Calculated properties

formula, case, theory, remark, result
a 6-atom Co cluster on α-cristobalite SiO2(101) with 4.9 NH2 per nm², "lowest form found, unreacted with the surface", r2SCAN+rVV10, "this method missed its lab check; may include a change of the surface itself; the surface is metastable, as it has a lower form; the reference is hcp Co, though this method puts fcc lower", excess energy per atom relative to the bulk metal 2.13 eV
"Au_4 on TiN(111):F, with F in all sites of the next N layer", "lowest form found, unreacted with the surface", RPBE, "the same calculation in r2SCAN+rVV10 missed its lab check; a larger cell may hold a lower, longer shape; rests on an intact structure that is metastable against reacting with the surface; an idealized termination", "excess energy per atom relative to the bulk metal 1.10 eV; average binding energy per atom of the supported cluster, free-atom reference (positive = bound) 1.35 eV; E_frag (2 + 2 atoms, fragments adsorbed) 1.18 eV"